DFT results

Compound  Space group  Case  Theory  Remark  Result
gas-phase dissociative electron attachment e⁻ + PhCOOH → C7H5O (SMILES O=[C]c1ccccc1) + OH⁻  -  parent molecule: benzoic acid  CCSD(T)//ωB97X-D3(BJ)  not checked against measurements  thermochemical threshold at 0 K 2.87 eV
alpha-quartz SiO2  P3_221, #154  F dopant on an O site (FO), charge +1, atom: O with 2 Si at 1.58 to 1.64 Å, 2.6 Å from the defect  r²SCAN  -  ground-state q_Bader(O) -1.60 e; change in O Bader charge relative to the perfect crystal 0.02 e
Mn substituting for Ru at the coincidence interface of RuAl(110) with Ti-terminated TiN(111)  -  one solute atom per 1.64 nm², matched at 13:21 surface cells, rotated by 11.3°, TiN strained by 1.7% and -1.2%  r²SCAN  not checked against measurements; an idealized interface, with no sites tried inside the TiN  ΔE_seg for the lowest-energy segregation site, bulk RuAl substitutional reference (negative = attractive) 0.11 eV
a-Al2O3 with an OH site density of 7.2 sites/nm²  -  reaction [C5H7O2]* + Mo(PhEt)2 → [C5H7O2]Mo(PhEt)* + PhEt (Mo(PhEt)2 = bis(ethylbenzene)molybdenum) at a full inhibitor layer of acetylacetone (enol) (bound by Hacac + OH* → C5H7O2* + H2O; 3.6 per nm²), supercell area 1.11 nm², p_gas = 10 Pa  transition-state theory on HSE06-D3(BJ)//r2SCAN+rVV10  not checked against measurements; crowded by its periodic images; from a constrained structure, not a true saddle; one patch of a glass that a learned potential made; the slab has a lower form; the top may be a constrained point on the way into the layer; the true top may be higher; with estimated vibrations  base-10 logarithm of the per-site net rate in s⁻¹ at 150 °C, assuming no competing reactions -25.7; base-10 logarithm of the per-site net rate in s⁻¹ at 250 °C, assuming no competing reactions -21.2; base-10 logarithm of the per-site net rate in s⁻¹ at 350 °C, assuming no competing reactions -18.2
glassy InGaZnO4  -  Zn atom (neighbours O at 1.91, 1.92, 1.96 and 2.14 Å; nearest metal In at 3.03 Å), no defects, quench #1  LAK ΔSCF on r2SCAN geometries  not checked against measurements; a learned potential made the glass  ΔE_B(Zn 2p) with respect to the pristine-film Zn average 0.44 eV
gas-phase reaction InCl2(OEt) → InCl(OEt) + Cl  -  -  ωB97M(2)//PBE0-D3(BJ)  not checked against measurements  enthalpy of bond dissociation at 298 K 365.5 kJ/mol
initially bare RuAl(110), after adsorbing 16.0 Cl per nm²  -  removal of one surface atom as Ru(g), 1.00 nm² cell  rev-vdW-DF2//r2SCAN+rVV10  not checked against measurements; a rebuilt layer, which a real surface needn't reach; an upper bound; r2SCAN+rVV10's magnetism here may be an artefact  E_removal (easiest site found, any ligands from the surface) 7.07 eV
clean NiAl(110)  -  Si atom (in Br3Si; bonded to 3 Br, and to Ni of the surface) of reacted SiBr4 (split into Br3Si (on Al and Ni) and Br (on Al and Ni)), coverage 1.08 × 10¹⁴ cm⁻²  PBEsol ΔSCF on r2SCAN+rVV10 geometries  not checked against measurements; other products may be lower  XPS chemical shift of Si 2p3/2 vs. Si bonded to 4 Br in SiBr4(g) (adsorbate-free surface work function added) -3.34 eV
amorphous In-Ga oxide (In:Ga = 3:1)  -  O atom (bonded to 2 In and 1 Ga; 1.77 Å from the defect) at interstitial H (charge -1; as a hydroxyl; nearest metals In at 2.6 Å, In at 2.8 Å, In at 2.8 Å, In at 2.9 Å and Ga at 3.0 Å)  LAK on r2SCAN geometries  such values missed their lab check; a learned potential made the glass; the structure isn't a minimum in HSE06; it may ionize in a larger cell; metals trap two of the electrons, and in HSE06 such forms are almost never as stable as charge +1; includes a lasting rearrangement of the glass  nuclear quadrupole coupling constant C_Q of ¹⁷O 4.66 MHz
gas-phase ion-pair formation e⁻ + Si(NH2)(NMe2)2 → Si(NH2)(NMe2)⁺ + NMe2⁻ + e⁻  -  -  PBE0-D3(BJ)//ωB97X-D3(BJ)  not checked against measurements  thermochemical threshold at 0 K 9.25 eV
tetragonal Y5Ni2Bi  I4/mcm, #140  r2SCAN-relaxed structure  HSE  -  Fermi velocity averaged over the Fermi surface 2.54 ×10⁵ m/s
two-atom system of uncharged Ne and Xe in free space  -  state: lowest found, ratio: interaction energy / unscreened nuclear repulsion energy  scalar-relativistic r2SCAN  this method missed its lab check on noble gases' repulsion below 80 eV  interatomic screening function at 0.5 Å separation 0.0675; interatomic screening function at 0.6 Å separation 0.0473; interatomic screening function at 0.7 Å separation 0.0345; interatomic screening function at 0.8 Å separation 0.0248; interatomic screening function at 0.9 Å separation 0.0175; interatomic screening function at 1 Å separation 0.0123